Calculations on N diffusion from a deeper to a shallower site at Al/Ru-terminated RuAl(110) (N coverage 5.3 nm⁻² (4 per cell), least strongly bound atom, lowest-energy site at depth 2.15–4.3 Å → lowest-energy subsurface site at depth ≤ 2.15 Å, others stay on the surface) with r2SCAN+rVV10 on rescaled rev-vdW-DF2 geometries (remark: not checked against measurements; the slab may have a lower magnetic state) yield an effective barrier for the overall process, ZPE not included of 2.19 eV.
Calculations on W_Ga in InGaZnO4 (IGZO) (#10) (Ga and Zn ordered in rows, charge +1, spin 1, about Cs symmetry, nucleus: In with 6 O at 2.15 to 2.26 Å, 3.7 Å from the atom with the most spin) with HSE06 yield a quadrupolar coupling constant C_Q of ¹¹⁵In of 203 MHz, an electric field gradient asymmetry parameter of 0.48, an atomic spin population (Voronoi partitioning) of 0.003 electrons, a PAW-sphere s spin population of the atom of 0.003 electrons, an integrated p spin density inside the atomic PAW sphere of 0.002 electrons and a d-orbital spin population in the atom's PAW sphere of 0.001 electrons.
With r2SCAN+rVV10, we obtain for wurtzite Al0.75Sc0.25N with Hf on 6.25% of the cation sites and compensating vacancies on 2.08% of the cation sites ((0001) film at -3% biaxial strain, one quasi-random Al32Sc12Hf3N48 cell, uniform polarization reversal through the layered hexagonal structure) an anion switching displacement relative to the cations (mean) of 1.136 Å and a path-averaged effective charge of an anion of -2.93 e.
With r2SCAN, we obtain for O-deficient site (V_O) with added N close to the a-Al2O3/a-InGaZnO4 interface (at a depth of 5.1 Å in amorphous Al2O3 from interface 2) (remark: one site in one model; the glass itself may hold the carrier; the defect moves or rebonds away from this site; a nearby site is lower; a lower state of another sort isn't counted; includes a wider rearrangement of the stack; an unsure charge correction; the same calculation in HSE06 missed its lab check) an E_t − E_v (+5/+4), a-InGaZnO4 of 0.49 eV and an E_t − E_v (+4/0), a-InGaZnO4 of 1.35 eV.
With r2SCAN, we obtain for interstitial O near the interface of amorphous HfO2 on amorphous SiO2 (4.0 Å into the amorphous SiO2 from interface 1, bonded to 2 O at charge +2, bonded to 3 Hf at charge -2) (remark: one site in one model; the defect moves or rebonds away from this site; its depth differs with its charge; the same calculation in HSE06 missed its lab check) an E_t − E_v (+1/0), a-HfO2 of 0.33 eV.
With r2SCAN, we obtain for an O atom (bonded to 2 In and 2 Ga; 2.47 Å from the defect) at an O vacancy holding two H (charge 0; as two H on metals; the missing O was bonded to 3 In and 1 Ga; nearest metals Ga at 2.1 Å, In at 2.2 Å, In at 2.2 Å, In at 2.3 Å and In at 3.6 Å) in amorphous In-Ga oxide (In:Ga = 3:1) (remark: not checked against measurements; a learned potential made the glass; with the core hole its sign may differ) an initial-state contribution to the O 1s binding energy shift from the average over O atoms in the defect-free film of 0.05 eV and an O 1s BE shift (initial state only, same atom, defective minus pristine) of 0.22 eV.
With harmonic transition-state theory on optB88-vdW//rev-vdW-DF2, we obtain for the surface step CHCCHCHCHO* + O* → CHCCHCHCO* + OH* on the (111) face of platinum (remark: the same calculation in rev-vdW-DF2 missed its lab check on barriers) a common logarithm of the rate constant of the forward reaction in s⁻¹ per site, at 200 °C and unit coverages of 0.5, a common logarithm of the rate constant of the forward reaction in s⁻¹ per site, at 300 °C and unit coverages of 2.8, a common logarithm of the rate constant of the forward reaction in s⁻¹ per site, at 400 °C and unit coverages of 4.5 and a log10 of the reverse rate constant in s⁻¹ at 300 °C, per site at unit coverages of -3.2.
With HISS, we obtain for a Si dangling bond with three Si back-bonds in the near-interface region of Si(001) covered by HfO2 (0.6 Å into the Si from interface 1, the upper (001) face of Si against HfO2, total charge 0, reaction: Si-H + H′2 → Si-H′ + HH′) (remark: one path at one site in one model; an end point may not be fully relaxed; more than one step, with one saddle converged; the same calculation in HSE06 missed its lab check) a transition-state energy E_TS referenced to the isolated neutral passivated dangling bond and H2(g) of 2.77 eV.